DFT results

formula	system	method	remark	result
C at the coincidence interface of Cu(111) with C-terminated 3C-SiC(-1-1-1)	A = 0.72 nm² per solute, coincidence lattice of 13:9 surface meshes, azimuthal rotation 13.9°, SiC strained by -1.4% and -1.4%	r²SCAN	not checked against measurements; an idealized interface, with no sites tried inside the SiC; includes a transfer of charge that parted faces wouldn't have	surface segregation energy of an interstitial solute from bulk Cu onto the SiC fracture surface (< 0 when bound) -0.66 eV
hydrogen at the coincidence-lattice interface between the (111) face of Cu and the (0001) face of Ti	1 solute per 0.66 nm², 4:3 surface unit cell match, twist angle 30°, Ti strain -0.6% and -0.6%	r²SCAN	not checked against measurements; an idealized interface, with no sites tried inside the Ti; the conductor would break within itself first	E_seg^FS, interstitial solute from bulk Cu to the Cu fracture surface (negative = bound) -0.76 eV
O at the coincidence interface of Cu(111) with O-terminated α-quartz SiO2(0001)	A = 0.66 nm² per solute, coincidence lattice of 4:1 surface meshes, azimuthal rotation 0°, SiO2 strained by 2.8% and 2.8%	r²SCAN	not checked against measurements; an idealized interface, with no sites tried inside the SiO2; the conductor would break within itself first; the bare oxygen-rich face may have a lower form	E_seg^FS, interstitial solute from bulk Cu to the Cu fracture surface (negative = bound) -2.45 eV
oxygen at the coincidence-lattice interface of copper (111) with the nitrogen-terminated (0001) face of WC-type TaN	A = 0.66 nm² per solute, coincidence lattice of 4:3 surface meshes, azimuthal rotation 30°, TaN strained by -0.6% and -0.6%	r²SCAN	not checked against measurements; an idealized interface, with no sites tried inside the TaN; the fracture surfaces are metastable; the host has moments that may be an artifact	surface segregation energy of an interstitial solute from bulk Cu onto the TaN fracture surface (< 0 when bound) -3.69 eV
oxygen at the Σ3 (112)[1-10] symmetric tilt grain boundary in fcc copper	solute coverage of one atom per 0.63 nm²	r²SCAN	not checked against measurements	surface binding energy of the solute relative to an interstitial site in bulk Cu, negative for binding, at the most stable site on either fracture surface -2.04 eV
H at the Cu/β-Si3N4 coincidence phase boundary, (111) plane of Cu against (0001) plane of β-Si3N4	A = 0.50 nm² per solute, coincidence lattice of 9:1 surface meshes, azimuthal rotation 0°, Si3N4 strained by -0.3% and -0.3%	r²SCAN	not checked against measurements; an idealized interface, with no sites tried inside the Si3N4; the fracture surfaces are metastable; the conductor would break within itself first	E_seg^FS, interstitial solute from bulk Cu to the Cu fracture surface (negative = bound) -0.98 eV
nitrogen at the coherent interface between copper (111) and bilayer hexagonal BN	A = 0.66 nm² per solute, coincidence lattice of 1:1 surface meshes, azimuthal rotation 0°, BN strained by 0.7% and 0.7%	r²SCAN+rVV10	not checked against measurements; an idealized interface, with no sites tried inside the BN	E_seg^FS, interstitial solute from bulk Cu to the Cu fracture surface (negative = bound) -0.69 eV
H at the coincidence heterointerface formed by Ta-terminated trigonal Ta2N(0001) and Cu(111)	A = 0.72 nm² per solute, coincidence lattice of 13:9 surface meshes, azimuthal rotation 13.9°, Ta2N strained by -1.2% and -1.2%	r²SCAN	not checked against measurements; an idealized interface, with no sites tried inside the Ta2N; the conductor would break within itself first	surface segregation energy of an interstitial solute from bulk Cu onto the Ta2N fracture surface (< 0 when bound) -1.64 eV